According to r²SCAN, Bi2SiO5 (space group Cmc21) has a mean atomic volume of 14 Å3/atom. According to r2SCANh, Ba31CaTi7SiN32 (space group P1) has a density ρ of 5.65 g/cm3 and an energy above the convex hull of competing phases of 62 meV atom⁻¹. According to HSE06+D3, SnI4 (space group Pa-3) has a formation energy of -0.4 eV per atom. In experiments on it, the formation enthalpy is -215.3 kJ/mol. At the r2SCAN+U+rVV10 level, V2F9 (space group Cc) shows a mean atomic volume of 12 Å3/atom. At the PBEsol level, LuTi2N2 (space group Immm) shows a density ρ of 7.72 g/cm3, an energy above the convex hull of competing phases of 30 meV atom⁻¹ and a D(EF) of 0.53 per eV per atom. At the r2SCAN+rVV10 level, La3YS6 (space group P21/m) shows a density ρ of 4.82 g/cm3, an energy above the convex hull of competing phases of 5 meV atom⁻¹ and an energy of cohesion of 6.06 eV per atom. According to r2SCAN+rVV10, K5SbH3I (space group Pmc21) has a density ρ of 2.50 g/cm3, an energy above the convex hull of competing phases of 22 meV atom⁻¹ and an energy of cohesion of 2.22 eV per atom. According to r2SCAN+rVV10, H4Si2C2OF2 (space group Imm2) has a density ρ of 1.95 g/cm3, an energy above the convex hull of competing phases of 18 meV atom⁻¹ and an energy of cohesion of 4.90 eV per atom. At the RPBE level, Ni6As5Te3(0001) surface (space group P-3m1) shows a ΔE_H (RPBE) of 0.34 eV. According to r²SCAN, Ag16PdTa15O47F(01-1) surface (space group P1) (remark: may be polar) has an E_surf of 1.2 J m⁻². According to r²SCAN, ScVC2 (space group P63/mmc) has a formation energy of -0.6 eV per atom. At the r²SCAN level, Li2BaSrP2(01-12) surface (space group P-3m1) shows an E_surf of 0.7 J m⁻². At the r²SCAN level, Tm2ZrNi2 (space group P-1) shows a formation energy of -0.4 eV per atom. According to r2SCAN+U, CuMnTiO4 (space group Imma) has a density ρ of 5.02 g/cm3 and an energy above the convex hull of competing phases of 82 meV atom⁻¹. According to r²SCAN, V2W3O12 (space group Pbcn) (remark: the magnetic order is undecided) has a magnetic moment per atom of 0.2 μB per atom. According to r2SCAN+rVV10, CsNbN2 (space group I-42d) has a calculated minimum direct energy gap of 2.18 eV.